Computed values

With r2SCAN, we obtain for the W atom adsorbed on the Si/W-terminated C11b-WSi2(103) surface (ideal truncation of the bulk crystal) (remark: not checked against measurements; its lowest form is W on Si's site plus Si adatom; this ideal face wouldn't be stable in equilibrium) an attempt frequency ν0 (Vineyard) along [010] of 11 THz and a ν_imag at the saddle point (magnitude), along [010] of 2.5 THz.